With r²SCAN, we obtain for TmFe4Si2 [Pnnm] a μ_Tm (excl. 4f moments) of -0.10 μ_B and a μ_Si (excl. 4f moments) of -0.07 μ_B.

With r²SCAN, we obtain for TbFe6Ga6 [Immm, orthorhombic] a μ_Tb (excl. 4f moments) of -0.15 μ_B.

With r²SCAN, we obtain for PrScGe [I4/mmm] a μ_Pr (excl. 4f moments) of 0.26 μ_B, a μ_Sc (excl. 4f moments) of 0.24 μ_B and a μ_Ge (excl. 4f moments) of -0.06 μ_B.

Calculations on quadruple perovskite TmCu3Mn4O12 [Im-3] with r2SCAN+U yield a μ_Cu (excl. 4f moments) of -0.66 μ_B, a μ_Mn (excl. 4f moments) of 2.87 μ_B and a μ_O (excl. 4f moments) of -0.09 μ_B.

With r²SCAN, we obtain for Tb6TcO12 [R-3] a μ_Tc (excl. 4f moments) of 0.57 μ_B.

With r²SCAN, we obtain for HoFe2Si2 [I4/mmm] a μ_Fe (excl. 4f moments) of 2.58 μ_B and a μ_Si (excl. 4f moments) of -0.06 μ_B.

With r2SCAN+U, we obtain for Ca2HoUO6 [R3, rhombohedral] a μ_U (excl. 4f moments) of 0.90 μ_B.

With r²SCAN, we obtain for SmTiGe [I4/mmm, tetragonal] a μ_Sm (excl. 4f moments) of 0.24 μ_B, a μ_Ti (excl. 4f moments) of 1.03 μ_B and a μ_Ge (excl. 4f moments) of -0.09 μ_B.

With r2SCAN+U, we obtain for Dy3FeO6 [Cmc2_1, orthorhombic] a μ_Fe (excl. 4f moments) of 3.73 μ_B.

Calculations on Dy2Fe14Al3 [R-3m, rhombohedral] with r²SCAN yield a μ_Dy (excl. 4f moments) of -0.27 μ_B and a μ_Al (excl. 4f moments) of -0.14 μ_B.

With r2SCAN+rVV10, we obtain for Tl2Tm2PaSe6 [C2/m, monoclinic] a μ_Pa (excl. 4f moments) of 0.97 μ_B.

With r²SCAN, we obtain for HoFe2Ge2 [I4/mmm, tetragonal] a μ_Fe (excl. 4f moments) of 2.76 μ_B and a μ_Ge (excl. 4f moments) of -0.05 μ_B.